Computed values

Pt3Zn5Sn2 in P6_3/mmc by r2SCAN => ρ 11.28 g/cm³, formation energy with respect to competing phases 41 meV atom⁻¹, cohesive energy 3.54 eV per atom, density of states at the Fermi energy 0.24 per eV per atom
Cu3AsP in P-3m1 by r2SCAN+rVV10 => ρ 6.52 g/cm³, formation energy with respect to competing phases 28 meV atom⁻¹, cohesive energy 3.84 eV per atom, density of states at the Fermi energy 0.39 per eV per atom
ScSe2 in C2/m by r2SCAN => ρ 4.59 g/cm³, formation energy with respect to competing phases 58 meV atom⁻¹, cohesive energy 4.61 eV per atom
Cr2Zn in P-3m1 by r2SCAN => ρ 6.93 g/cm³, formation energy with respect to competing phases 166 meV atom⁻¹, cohesive energy 2.71 eV per atom, density of states at the Fermi energy 0.66 per eV per atom
Mn3Fe2Ge in P2/c by r2SCAN => ρ 7.66 g/cm³, formation energy with respect to competing phases 96 meV atom⁻¹, cohesive energy 3.82 eV per atom, density of states at the Fermi energy 0.58 per eV per atom
KSnAs in P6_3mc by r2SCAN+rVV10 => ρ 4.16 g/cm³, formation energy with respect to competing phases -36 meV atom⁻¹, cohesive energy 2.99 eV per atom
MgSb2SiTe6 in P-3 by r2SCAN+rVV10 => ρ 5.74 g/cm³, formation energy with respect to competing phases 59 meV atom⁻¹, cohesive energy 2.98 eV per atom, density of states at the Fermi energy 0.58 per eV per atom
SrPb3OSe3 in P4/mmm by r2SCAN+rVV10 => ρ 7.43 g/cm³, formation energy with respect to competing phases 256 meV atom⁻¹, cohesive energy 3.78 eV per atom, density of states at the Fermi energy 0.00 per eV per atom
V4CrB4 in I4/mmm by r2SCAN => ρ 5.84 g/cm³, cohesive energy 5.95 eV per atom, density of states at the Fermi energy 0.405 per eV per atom
ThCr2Si2-type BaFe2As2 by PBEsol => ρ 6.98 g/cm³, formation energy with respect to competing phases -53 meV atom⁻¹, density of states at the Fermi energy 0.32 per eV per atom
ScCo2Sn in P4/mmm by r2SCAN => ρ 7.81 g/cm³, formation energy with respect to competing phases 28 meV atom⁻¹, cohesive energy 4.52 eV per atom, density of states at the Fermi energy 0.23 per eV per atom
InAlSe2 in I4/mcm by r2SCAN+rVV10 => ρ 4.91 g/cm³, formation energy with respect to competing phases 50 meV atom⁻¹, cohesive energy 3.73 eV per atom
Al3O4(OH) in C2 by r2SCAN => ρ 3.81 g/cm³, formation energy with respect to competing phases 36 meV atom⁻¹, cohesive energy 5.95 eV per atom
Hf3O5(O2) in P2_1/c by r2SCAN+rVV10 => ρ 10.21 g/cm³, formation energy with respect to competing phases 142 meV atom⁻¹, cohesive energy 7.34 eV per atom
IrCuSi2 in P2_1/m by r2SCAN => ρ 9.26 g/cm³, formation energy with respect to competing phases 106 meV atom⁻¹, cohesive energy 5.45 eV per atom, density of states at the Fermi energy 0.25 per eV per atom
CaGa5Si3 in Pm by r2SCAN => ρ 4.33 g/cm³, formation energy with respect to competing phases 132 meV atom⁻¹, cohesive energy 3.47 eV per atom, density of states at the Fermi energy 0.09 per eV per atom
YSc(BO3)2 in R-3 by r2SCAN => ρ 3.83 g/cm³, formation energy with respect to competing phases 11 meV atom⁻¹, cohesive energy 7.07 eV per atom
Sr2CaY2Fe2Nb2As2N6S in I4/mmm by r2SCAN => ρ 5.28 g/cm³, formation energy with respect to competing phases 8 meV atom⁻¹, cohesive energy 5.48 eV per atom
BaAuInO4 in C2/m by r2SCAN => ρ 6.84 g/cm³, formation energy with respect to competing phases 97 meV atom⁻¹, cohesive energy 4.34 eV per atom
AuInHfF6 in P-1 by r2SCAN => ρ 7.75 g/cm³, formation energy with respect to competing phases 43 meV atom⁻¹, cohesive energy 5.02 eV per atom, density of states at the Fermi energy 0.05 per eV per atom
BaNiTe3 in P-1 by r2SCAN => ρ 5.81 g/cm³, formation energy with respect to competing phases 164 meV atom⁻¹, cohesive energy 3.52 eV per atom, density of states at the Fermi energy 0.30 per eV per atom
Co4RhPt3 in P4/mmm by r2SCAN => ρ 14.50 g/cm³, formation energy with respect to competing phases 15 meV atom⁻¹, cohesive energy 5.28 eV per atom, density of states at the Fermi energy 0.74 per eV per atom
Y2AgIn2 in P2_1/m by r2SCAN => ρ 6.70 g/cm³, formation energy with respect to competing phases 22 meV atom⁻¹, cohesive energy 3.72 eV per atom, density of states at the Fermi energy 0.57 per eV per atom
LaTaTcO6 in P1 by r2SCAN => ρ 7.10 g/cm³, formation energy with respect to competing phases 97 meV atom⁻¹, cohesive energy 6.72 eV per atom